DFT results

With optPBE-vdW, we obtain for a (110)-oriented Pd₄Sc₅Zn surface [P4/mmm] (9.2 Å thick) (remark: doubtful) a mean density of states in a window of roughly ±0.2 eV centred on EF of 0.726 states/eV per atom.